Computed values

Task: estimate the ωB97M-V//r²SCAN+rVV10 result for the reaction Sc* + TiCl4(g) → [1 Ti in Sc's place, with 1 Cl adsorbed]* + ScCl3(g) at a top Sc atom (originally bonded to 5 O) on clean (111) surface of bixbyite Sc2O3 (1.67 nm² surface cell) (remark: not checked against measurements).
Answer: reaction energy for the conversion step -1.12 eV

Q: What does RPBE//r²SCAN+rVV10 give for mixed H/Br-terminated Si(100)-(2×1), made from the one-H-per-dimer-atom surface by replacing 6.8 H per nm² with Br (1.18 nm² surface cell) (remark: r2SCAN+rVV10 missed its lab check on level shifts)?
A: The surface-modification-induced change in vacuum level relative to the electrostatic potential at the slab center is 0.73 eV.

Task: estimate the ωB97M-V//ωB97X-D3(BJ) result for gaseous SiH2(nPr) (name: dihydrido(propyl)silicon) (remark: not checked against measurements).
Answer: IP_vert 7.85 eV, adiabatic ionization potential 6.78 eV, electron affinity (vertical) 0.72 eV and anion vertical electron detachment energy (VEDE) 1.75 eV

Task: estimate the rev-vdW-DF2 result for the F adatom on Pd(100) (F at 1.6 at./nm², strongest binding site).
Answer: smallest of the three fluorine vibration frequencies in the rigid-lattice approximation 57 cm^-1, wavenumber ν̃ of the second highest of three localised fluorine vibrations in a static lattice 216 cm^-1 and vibrational wavenumber of F in the frozen host (highest of its three modes) 331 cm^-1

Task: estimate the ωB97M-V/SMD//B3LYP-D4 with 12 explicit outer waters result for the aqueous equilibrium [Sn(OH)4(H2O)2] + H2O2 ⇌ [Sn(HO2)(OH)3(H2O)2] + H2O (ligand, in any protonation state: peroxide) (remark: not checked against measurements, and ωB97M-V/SMD's mean absolute error on binding constants is 1.8 log units).
Answer: base-10 logarithm of the equilibrium constant at 25 °C -0.1 and ΔrG⦵(25 °C) 0.5 kJ/mol

Q: What does GGA-PBEsol give for diffusion of the Al self-interstitial along the Σ3 (112)[1-10] symmetric tilt grain boundary in CsCl-type RuAl (remark: not checked against measurements)?
A: The ΔEm ([1-10]) is 0.43 eV and the ΔEm ([11-1]) is 0.87 eV.

Q: What does binary-encounter-Bethe (BEB) theory on Hartree-Fock orbitals with an ωB97M-V threshold give for gaseous Si(NMe2)2(OiPr) (name: bis(dimethylamido)(isopropoxo)silicon) (remark: not checked against measurements)?
A: The maximum total electron ionization cross section σ_max is 27.5 Å² and the electron energy at the peak of the ionisation cross section is 77 eV.

Q: What does HSE06 on r²SCAN geometries give for Fd-3m Ge with [As_Ge] = 1.4×10²¹ cm⁻³ (3.12% of lattice sites) (periodic dopants in the neutral charge state, undoped r2SCAN lattice vectors, spin-orbit effects omitted, bottom of the conduction band taken at L) (remark: not checked against measurements)?
A: The dopant-induced VB edge shift (host-core reference) is -0.100 eV, the fraction of spectral weight preserved at the valence band edge is 98 %, the arsenic character of the valence band edge is 2.6 %, the CBM shift upon doping, with host-core alignment is -0.143 eV, the spectral weight retained by the conduction band edge is 98 % and the proportion of the CBM wavefunction residing on As is 3.5 %.

Task: estimate the rev-vdW-DF2 with HSE06 band edges result for interstitial chromium (Cr_i) in rhombohedral antimony telluride (space group No. 166) (Δμi = 0 for all elements, relative to the elemental phases) (remark: an unsure finite-size correction; a lower state may be missing; not checked against measurements).
Answer: formation energy ΔEf with the Fermi level at the center of the bandgap 1.16 eV and thermodynamically stable charge state at EF = E_VBM + Eg/2 1 e

Q: What does PBEsol + Boltzmann transport give for Al-terminated CsCl-type NiAl(100) with one adsorbed Ru atom per cell (131 Å² surface cell) (remark: the same calculation in r2SCAN missed its lab check on pure metals)?
A: The diffuse scattering fraction 1 - p (0 for specular scattering) is 0.273, the dρ/d(1/t) per surface in the thick-film limit is 3.12 μΩ cm nm, the diffuse-scattering cross-section of a single defect is 32.7 Å² and the Δ(ρt) relative to the clean surface, per defect per nm² is 3.75 μΩ cm nm.

Q: What does LAK on r²SCAN geometries give for an O atom (bonded to 3 In and 1 Zn; 3.68 Å from the defect) at interstitial H (charge +1; as a hydroxyl; nearest metals Zn at 2.4 Å, Ga at 2.5 Å, In at 2.6 Å, In at 2.9 Å and Ga at 3.0 Å) in amorphous In-Ga-Zn oxide (In:Ga:Zn = 3:2:1) (remark: such values missed their lab check; a learned potential made the glass)?
A: The oxygen-17 quadrupolar coupling C_Q is 2.52 MHz.

Q: What does r²SCAN+rVV10 give for the added Co atom (originally bonded to 3 Co) carrying 1 CH3COO on Co(0001) with an adatom (1.31 nm² cell)?
A: The q_Bader(Co) is 0.40 e, the total net charge on the ligands (Bader) is -0.70 e, the Δz of the Co atom (positive outward) is 0.06 angstrom, the shortest Co–surface bond length is 2.21 angstrom and the number of unbroken bonds between the Co atom and the surface is 4.